Formula	Space group	System	Functional	Result
Hg3Zn2S5	I-4m2	+1% uniaxial strain along [001]	Stillinger-Weber (force field)	energy relative to the unstrained cell 0.387 meV/atom; uniaxial stress, positive in tension 0.546 GPa
Ba3CaSn2O8	P-3m1	-	HSE	volume 17.8 Å³ per atom